First-principles data

r2SCAN+DMFT at 600 K with a fixed double counting run on Co5Al6 (Immm, orthorhombic) (remark: with mostly assumed scattering) finished: κel (DMFT, PM phase, T = 600 K) = 26.4 W/(m K)